DFT results

Compound & Symmetry & Theory & Remark & Energy relative to the P6/mmm phase [meV atom⁻¹] \\
\hline
SrPt$_2$Zn$_3$ & C2/m & vdW-DF-C09 & doubtful: it includes the strain energy of another functional's geometry & 76.29 \\